ωB97X-D3(BJ) run on gaseous ReMe4⁻, singlet, anion of: tetramethylrhenium finished: Re-C distance (center to ligand) = 2.084 Å, smallest C-Re-C angle = 100 degrees, largest C-Re-C angle = 131 degrees